DFT results

With rev-vdW-DF2//r2SCAN+rVV10, we obtain for the reaction N-H* + Ru(tmm)(CO)3 → N-Ru(CO)3(tmm·H)* (Ru(tmm)(CO)3 = tricarbonyl(trimethylenemethane)ruthenium) on amorphous Si3N4 with 4.3 × 10¹⁴ F/cm² and 4.3 × 10¹⁴ NH/cm² (1.16 nm² supercell) (remark: not checked against measurements; its edge-sharing tetrahedra may be unusually reactive; one patch of a glass that a learned potential made; the slab has a lower form) an adsorbed-product state energy with respect to the isolated reactants of -0.27 eV. With PBEsol ΔSCF on r2SCAN+rVV10 geometries, we obtain for an N atom (bonded to 2 C, and to Si of the surface) of intact adsorbed pyridine on F-terminated amorphous SiO2 (4.1 F nm⁻²) (adsorbate coverage of 0.69 per nm²) (remark: its lab check passed, but had no case like this; one small patch, and a learned potential made the glass; the surface is metastable, as it has a lower form) an EB(N 1s) (adsorbate-free surface E_vac = 0, calibrated to one experimental line) of 406.27 eV. With ωB97X-D3(BJ), we obtain for the reactant complex of the gas-phase abstraction Ir(EtCp)(cod) + CH3 → Ir(cyclo[C(CH2CH2)CHCHCHCH])(cod) + CH4 (doublet; cod: 1,5-cyclooctadiene) an entropy minus the summed entropies of the isolated reactants, all at 1 bar and 298 K of -96.4 J/(mol K), a sum of Hirshfeld atomic charges Σq over the fragment from reactant 1 of -0.02 e and a net unpaired spin population on the atoms from the first reactant of 0.03. With HSE06, we obtain for a Si dopant on an O site (Si_{O}) in tungsten trioxide (WO3) [P2_1/c, No. 14] (Wyckoff position 4e, coordinated by 2 W at 1.97 Å on average) (remark: this charge state isn't settled) a distance between Si and its nearest neighbor O in the +4 charge state of 1.62 Å, a Si off-site displacement, q = +4 of 1.47 Å, a distance between Si and its nearest neighbor O in the +3 charge state of 1.62 Å and a Si off-site displacement, q = +3 of 1.42 Å. Calculations on the reaction B-O + NH3 → B-NH2 + H-O of one molecule with one B-O bond in borosilicate glass with four B to 15 Si (modelled as Si30B8O72) (lowest found in a search over such bonds) with rev-vdW-DF2 on r2SCAN+rVV10 geometries (remark: barely checked against measurements; the glass is a bond-switching model; probably about 0.2 eV too low, to judge by coupled cluster on molecules) yield an ETS (vs. free gas + empty glass) of 0.34 eV. Calculations on the reaction SiMe3(NHSiMe3) → SiMe3* + NHSiMe3* (SiMe3(NHSiMe3) = hexamethyldisilazane) on clean TiN (100) facet (1.16 nm² surface unit cell, gas-phase pressure of 10 Pa) with transition-state theory on rev-vdW-DF2//r2SCAN+rVV10 (remark: this method missed its lab check on sticking probabilities; crowded by its periodic images) yield an Arrhenius activation energy at 250 °C, relative to the adsorbed state of 1.35 eV, a log k (base 10, k in s⁻¹) for the surface reaction from the adsorbed state at 250 °C of -1.6, a log10 of the rate constant of the reverse reaction in s⁻¹ at 250 °C of -0.1 and a log10 of the forward rate per site in s⁻¹ at 250 °C, ignoring the reverse reaction of -9.4. With HSE06 on r2SCAN geometries, we obtain for a Ga atom (bonded to 4 O at 1.83 to 1.87 Å) in underdense amorphous InGaZnO4 of density 4.75 g/cm³ (pristine, quenched model 7) (remark: such values missed their lab check; a learned potential made the glass) a gallium-71 quadrupolar coupling C_Q of 13.1 MHz. Calculations on initially clean Cu(100) after adsorption of 7.9 H atoms per nm² (1.01 nm² surface cell) with r2SCAN+rVV10 (remark: a rebuilt layer, which a real surface needn't reach; from a provisional projection) yield a mean H-Cu ICOHP for added H bonded to 3 Cu of -1.34 eV and an ICOBI bond index of the H–Cu bonds, averaged over added H with Cu coordination number 3 of 0.17. With TASK, we obtain for an interstitial H atom close to the interface of amorphous HfO2 with single-layer MoS2 (amorphous HfO2 layer, 0.2 Å away from interface 1, bonded to 1 oxygen when the charge is +1 and to 1 hafnium when it is -1) (remark: one site in one model; one charge is only metastable; the same calculation in HSE06 missed its lab check) a +1/-1 transition energy above the valence-band top of single-layer MoS2 of 2.59 eV. With HSE06 on r2SCAN geometries, we obtain for an O atom (bonded to 1 In, 1 Ga and 2 Zn; 2.56 Å from the defect) at interstitial H (charge -1; as H on metal; nearest metals Ga at 1.6 Å, Ga at 2.0 Å, Zn at 2.6 Å, Zn at 3.1 Å and In at 3.3 Å) in amorphous In-Ga-Zn oxide (In:Ga:Zn = 2:1:3) (remark: such values missed their lab check; a learned potential made the glass; usually not the lowest form at this charge) a ¹⁷O quadrupole coupling C_Q (eQV_zz/h) of -3.13 MHz. With B2GP-PLYP-D3(BJ)//ωB97X-D3(BJ), we obtain for gaseous BFCl2 (name: dichlorofluoroborane) (remark: not checked against measurements) an adiabatic EA of 0.14 eV and an E(neutral) − E(anion) at the anion's equilibrium geometry of 1.71 eV. With r2SCAN on r2SCAN+rVV10 geometries, we obtain for an O atom (bonded to H and O) of intact adsorbed H2O2 on clean (110)-oriented NiAl surface (adsorbate coverage of 1.08 per nm²) (remark: at best metastable, as a reacted form is lower) a net Bader charge of the oxygen atom in the ground state of -0.58 e, a Bader charge on O in the core-hole state, including the charge of the hole of -0.54 e and a core-hole-induced increase in the adsorbate's Bader electron count (overestimates CT) of 0.96. With ωB97X-D3(BJ), we obtain for gaseous SnMe3(NH2) (name: amidotrimethyltin) a maximum C-Sn-N angle of 112 deg. With LDA, we obtain for monoclinic ZrO2, space group P21/c, doped with gallium (6.25% of cation sites) and containing 1.56% compensating oxygen vacancies (εxx = εyy = +2% referred to the polar phase's (111) plane, this phase's own lowest-energy orientation, one SQS realization, Zr30Ga2O63) (remark: not checked against measurements; functionals disagree widely) a direction-averaged clamped-strain static permittivity of 21.6, an out-of-plane static permittivity at fixed strain, long axis about 55° and twofold axis about 55° from the film normal, with the normal inside the obtuse monoclinic angle of 21.9, a lowest principal low-frequency permittivity at constant strain, electronic plus ionic of 20.1, a median principal value of the static relative permittivity tensor, constant strain of 21.6 and a highest principal static k value at fixed strain of 23.0. Calculations on Mo(C6H6)2 adsorbed on a full inhibitor layer of aniline (bound by aniline → C6H6N* + ½ H2; 2.0 per nm²), less one molecule per cell, on bare W(110) (1.48 nm² cell) with transition-state theory on rev-vdW-DF2//r2SCAN+rVV10 (remark: not checked against measurements; a structure isn't fully relaxed; with estimated vibrations) yield an activation energy for molecular desorption from the Arrhenius equation at 250 °C of 3.73 eV, a base-10 logarithm of the rate constant for desorption of the intact molecule in s⁻¹ at 150 °C of -26.9, a base-10 logarithm of the rate constant for desorption of the intact molecule in s⁻¹ at 250 °C of -18.3 and a base-10 logarithm of the rate constant for desorption of the intact molecule in s⁻¹ at 350 °C of -12.6. With scalar-relativistic r2SCAN, we obtain for an isolated pair of neutral Ar and Se atoms (lowest electronic state found, classical scattering by the repulsive part of the potential, Se striking Ar at rest, by laboratory energy) (remark: not checked against measurements) an elastic stopping cross section at 298 eV of 520 eV Å², an elastic stopping cross section at 893 eV of 918 eV Å², an elastic stopping cross section at 2977 eV of 1480 eV Å² and an elastic stopping cross section at 8931 eV of 2150 eV Å². Calculations on the gas-phase reaction MoCl4(OiPr) → MoCl4 + OiPr with a collision-limit estimate on ωB97M-V//PBE0-D3(BJ) (remark: not checked against measurements; unsure, as CCSD(T) disagrees) yield a log10 of the upper-bound first-order rate constant (s⁻¹) in the high-pressure limit at 200 °C of -6.0, a log10 of the upper-bound first-order rate constant (s⁻¹) in the high-pressure limit at 300 °C of -1.7 and a log10 of the upper-bound first-order rate constant (s⁻¹) in the high-pressure limit at 400 °C of 1.4. Calculations on the gas-phase dissociation SnH3(NiPr2)⁺ → SnH3 + NiPr2⁺ (rearranged) with ωB97M-V//ωB97X-D3(BJ) (remark: not checked against measurements) yield a dissociation energy (T = 0 K) of 0.46 eV. With r2SCAN, we obtain for a free-standing 1.09 nm thick (110) film of Ir [Fm-3m] (8 atomic layers, with 9.5 F atoms/nm² adsorbed in an ordered layer on the top face) (remark: magnetic here, unlike the bulk, perhaps spuriously) a geometry-optimised interlayer separation (layers 1 and 2 from the top) of 1.227 Å, a geometry-optimised interlayer separation (layers 2 and 3 from the top) of 1.400 Å and a geometry-optimised interlayer separation (layers 3 and 4 from the top) of 1.411 Å. With r2SCAN, we obtain for an O atom (neighbours Zn at 1.93 Å (which has 4 O), Zn at 2.08 Å (4 O), In at 2.13 Å (4 O), In at 2.48 Å (6 O); 1.81 Å from the defect) at an O vacancy (charge +2; the missing O was bonded to 4 In; nearest metals In at 2.2 Å, In at 2.5 Å, In at 2.6 Å, In at 2.6 Å and Zn at 2.9 Å) in a-In-Zn-O (cation ratio In:Zn = 1:3) (remark: such values missed their lab check; a learned potential made the glass) a ¹⁷O quadrupole coupling C_Q (eQV_zz/h) of -2.15 MHz and an electric-field-gradient (EFG) asymmetry η of 0.38. With ωB97M-V//ωB97X-D3(BJ), we obtain for the electron-induced dipolar dissociation of gaseous CFBr2 into F⁻ and CBr2⁺ (remark: not checked against measurements) an Eth (thermochemical, 0 K) of 9.71 eV. With HSE06 on r2SCAN geometries, we obtain for a Zn atom (neighbours O at 1.97, 1.99, 2.00 and 2.01 Å; nearest metal Zn at 2.64 Å; 4.08 Å from the defect) at an O vacancy (charge +1; the missing O was bonded to 1 In and 3 Zn; nearest metals In at 1.6 Å, Zn at 2.0 Å, Zn at 2.2 Å, Zn at 2.6 Å and Zn at 3.0 Å) in amorphous In-Ga-Zn oxide (In:Ga:Zn = 5:1:6) (remark: a learned potential made the glass; this form is never the stable one in HSE06) a Ns↑ − Ns↓ in the atom's PAW sphere of 0.002 electrons, a p-orbital spin population in the atom's PAW sphere of 0.002 electrons and a d-orbital spin population in the atom's PAW sphere of 0.002 electrons. With r2SCAN+rVV10, we obtain for Mo_Hf point defect in suspended monolayer 1T-HfS2 (remark: a lower bound, as the guest's own compounds aren't counted; not checked against measurements) a neutral defect formation energy (Hf-rich, Mo from bcc Mo) of 4.07 eV and a neutral defect formation energy (S-rich, Mo from bcc Mo) of -1.14 eV. With ωB97M-V/SMD//B3LYP-D4, we obtain for the aqueous cleavage of the Si-N bond of Si(NHSiH3)2F-NHSiH3 (a cluster model of silicon nitride) by H2F3⁻ (3 further explicit waters, etchant at 1 mol/L, associative path) (remark: this method missed its lab check; ωB97M-V's Si-N barriers are far below those from measured etch rates) a gas-phase electronic contribution to the activation free energy at 25 °C of -71.2 kJ/mol, an implicit-solvent correction to the activation free energy at 25 °C of 49.7 kJ/mol, a ΔZPE term of the free-energy barrier ΔG‡ at 25 °C of 5.3 kJ/mol, a thermal enthalpy term in the activation free energy at 25 °C of -1.6 kJ/mol and a ΔG‡ − ΔH‡ at 25 °C (entropic term, −TΔS‡) of 61.2 kJ/mol.